{"formula": "tungsten mononitride", "sg": "Pm3̄m", "case": "Br bound to the N vacancy, Br coordination: 4 W + 8 N, vacancy E_f included, Br ref.: HBr with H₂ evolved, N ref.: pure element", "xc": "r2SCAN+rVV10 on rescaled r2SCAN geometries", "remark": "not checked against measurements; the small cell strains the trapped impurity, raising its energy", "heat of solution without zero-point correction [eV]": 5.92, "impurity solution energy after r2SCAN zero-point correction [eV]": 5.94}
{"formula": "4H-silicon carbide", "case": "Be(Si)–Al(Si), 4H polytype, charge -1, spin 1, on the hexagonal site of Si and the hexagonal site of Si, about C1 symmetry, nucleus: C with 3 Si at 1.86 to 1.88 Å and 1 Be at 1.90 Å, 3.2 Å from the atom with the most spin", "xc": "r2SCAN on HSE06 geometries", "remark": "the ground state is unsure", "spin density integrated over the atom's Voronoi cell [electrons]": 0.241}
{"formula": "aqueous cleavage of the Si-N bond of the silicon oxynitride cluster model Si(OSiH₃)(NH₂)₂-NHSiH₃ by HF with HCl", "case": "associative mechanism, 3 additional explicit waters, preformed etchant complex at 1 mol/L", "xc": "LC-ωPBE-D3(BJ)/SMD//B3LYP-D4", "remark": "this method missed its lab check; probably overstates the barrier, as another protonated group would leave first; ωB97M-V's Si-N barriers are far below those from measured etch rates", "ΔG‡ at 25 °C (maximum rise in G from the reactants or any prior minimum) [kJ/mol]": 37.2, "decadic logarithm of the Eyring–Polanyi rate per bond in s⁻¹ at 25 °C with the pre-formed etchant complex at 1 mol dm⁻³": 6.3}
{"formula": "rutile tin dioxide", "sg": "P4₂/mnm", "case": "Sb(Sn)–Ga(Sn), lowest-energy configuration for each charge state", "xc": "HSE06", "remark": "the supercell may bias an open shell's anisotropy; not checked against measurements", "change in formation energy per unit tensile biaxial strain in the (001) plane for charge state +1 with the Fermi level at the valence band maximum [meV/%]": 74, "strain coefficient of the formation energy for uniaxial stress along [100], tension positive, charge state q = +1, EF = VBM [meV/%]": 15}
{"formula": "silanol-bearing (4.9 single SiOH per nm²) α-cristobalite SiO₂(101) given 2.5 HCl per nm²", "case": "one impact of a neutral 50 eV Ar atom, incident along the normal, on a line that passes 1.64 Å from O 0.3 Å below the top and 1.97 Å from H at the top, slab at 0 K, depths below the host's highest atom, negative above it", "xc": "r2SCAN molecular dynamics", "remark": "one trajectory, not a mean", "depth of the impinging particle after 26.1 fs of simulation time [angstrom]": -0.07, "depth of the impinging particle after 30.5 fs of simulation time [angstrom]": 0.56, "depth of the impinging particle after 40.1 fs of simulation time [angstrom]": 1.69, "depth of the impinging particle after 49.9 fs of simulation time [angstrom]": 2.27, "depth of the impinging particle after 106.9 fs of simulation time [angstrom]": 4.43, "depth of the impinging particle after 285.9 fs of simulation time [angstrom]": 4.04}
{"formula": "amorphous oxide of In and Zn in the atomic ratio 1:1", "case": "O atom (neighbours In at 2.05 Å (which has 5 O), In at 2.09 Å (5 O), In at 2.21 Å (6 O)), pristine structure from quench run 7, 1 eV line broadening, absolute energy scale set by the measured peak of ZnO", "xc": "r2SCAN with a full core hole", "remark": "not checked against measurements; a learned potential made the glass", "cross section at the 1st of 4 maxima in the O K-edge NEXAFS spectrum [Mb]": 0.80, "O K-edge absorption cross section at the 2nd of 4 peaks [Mb]": 0.68, "O K-edge NEXAFS cross section at the 3rd of 4 maxima [Mb]": 0.63, "maximum cross-section of the 4th of 4 peaks in the O K-edge absorption spectrum [Mb]": 0.42}
{"formula": "magnesium oxide", "case": "Na(Mg)–N(O), charge +1, spin 1/2, about Cs symmetry, nucleus: Mg with 6 O at 2.04 to 2.26 Å, 3.01 Å from the atom with the most spin, mean of 2 alike", "xc": "HSE06", "remark": "this charge is never the stable one; the isotropic part lacks core polarization", "²⁵Mg A-tensor eigenvalue closest to zero [MHz]": -1.40, "²⁵Mg A-tensor eigenvalue ranked second by absolute value [MHz]": -1.46, "largest-magnitude principal value of the ²⁵Mg hyperfine tensor [MHz]": -2.39}
{"formula": "amorphous In-Ga-Zn-O (In:Ga:Zn = 5:1:6)", "case": "O atom (bonded to 1 In, 1 Ga and 2 Zn; 3.38 Å from the defect) at an O vacancy (charge +2; the missing O was bonded to 4 Zn; nearest metals Zn at 2.0 Å, Zn at 2.1 Å, Zn at 2.1 Å, Zn at 2.3 Å and Ga at 3.3 Å)", "xc": "HSE06 on r2SCAN geometries", "remark": "such values missed their lab check; a learned potential made the glass; the sign means little, as η is near 1", "¹⁷O quadrupole coupling constant (C_Q) [MHz]": 1.29}
{"formula": "indium phosphide", "case": "point defect Oᵢ, charge 0, C1 but nearly Cs symmetry, local vibrational mode: the 2nd highest of 5 found about its light atoms", "xc": "r2SCAN", "remark": "the defect has a further local mode, which wasn't calculated", "ω_harm [cm-1]": 399, "vibrational wavenumber in the harmonic approximation using a cell with 64 sites and a single k point [cm-1]": 402, "¹⁸O-labelled mode wavenumber in the harmonic approximation (label replacing the ¹⁶O of the defect) [cm-1]": 389}
{"formula": "6-coordinate surface site on α-AlF₃(011̄2)", "case": "reaction Al* + 3 F* + 2 H2(g) → Al vacancy + AlH2F(g) + 2 HF(g) at a top Al atom (originally bonded to 6 F), 1.92 nm² supercell", "xc": "ωB97M-V//r2SCAN+rVV10", "remark": "r2SCAN+rVV10 missed its lab check on which materials etch", "total reaction energy per atom removed [eV]": 8.78}
{"formula": "rhombohedral bismuth selenide", "sg": "R3̄m", "case": "point defect Niᵢ, chemical potentials referenced to the elemental phases", "xc": "rev-vdW-DF2 with HSE06 band edges", "remark": "a lower state may be missing; not checked against measurements", "midgap formation energy [eV]": 0.66, "lowest-formation-energy charge state at midgap [e]": 0.00}
{"formula": "amorphous oxide of In and Ga in the atomic ratio 3:1", "case": "In atom (bonded to 6 O; 3.92 Å from the defect) at an O vacancy (charge +2; the missing O was bonded to 2 In and 1 Ga; nearest metals Ga at 2.3 Å, In at 2.5 Å, In at 2.5 Å, Ga at 2.6 Å and In at 2.9 Å)", "xc": "r2SCAN", "remark": "such values missed their lab check, which had only other elements; a learned potential made the glass", "quadrupole coupling constant C_Q of ¹¹⁵In [MHz]": -175, "ηQ": 0.59}
{"formula": "gallium phosphide", "case": "point defect Hf(Ga), charge -1, spin 1, about C3v symmetry, nucleus: P with 4 Ga at 2.35 to 2.36 Å, 5.98 Å from the atom with the most spin, mean of 6 alike", "xc": "PBEsol on HSE06 geometries", "remark": "the isotropic part lacks core polarization; in a test radical the isotropic part was over 25% off the all-electron value", "A_iso(³¹P) [MHz]": 14.0, "³¹P dipolar HFC A_dip (A∥ = A_iso + 2A_dip) [MHz]": 0.79}
{"formula": "amorphous HfO₂ on an amorphous SiO₂ substrate", "case": "O atom (bonded to 1 O at 1.45 Å and 3 Hf at 2.19 to 2.27 Å; bonded to the added O; 3.0 Å into the amorphous HfO2 from the interface) at interstitial O (charge 0; 3.4 Å into the amorphous HfO2 from the interface) in a stack", "xc": "r2SCAN ΔSCF on HSE06 geometries", "remark": "atoms' shifts narrowly missed their lab check; one small model of the interface", "ΔEB(O 1s) referenced to the average line position inside the a-HfO₂ layer without the defect [eV]": 2.69}
{"formula": "cluster of 5 Fe atoms on the bare AlN(101̄0) surface", "case": "unreacted with the surface", "xc": "PBEsol", "remark": "the same calculation in r2SCAN+rVV10 missed its lab check", "relative energy of the upright or heaped isomer with respect to the flat-lying isomer [eV]": 0.57}
{"formula": "zirconium silicate", "sg": "I4₁/amd", "case": "point defect V(O), total magnetic moment 1 μB for q = -1 and 0 μB for q = -2, metastable configuration at q = -1", "xc": "r2SCAN", "remark": "the spin is unsure; a lower electronic state was found; such energies were too low in their lab check", "vertical optical ionization energy, electron to the conduction band, initial charge state -2 [eV]": 0.98, "vertical transition energy for radiative hole capture, initial charge state -2 [eV]": 4.25}